Crystal; Space group; Functional; Density of states N(E) averaged over approximately E_F ± 0.4 eV [states/eV per atom]
Ag2CdSe4; I41/a, tetragonal; GGA-PBEsol; 0.361
columbium carbide; Amm2, orthorhombic; r2SCAN+SOC; 0.719
VRhZn; P4/nmm, tetragonal; optPBE-vdW; 0.716
Sr2BeAs2; Cmc21, orthorhombic; r2SCAN+SOC; 0.058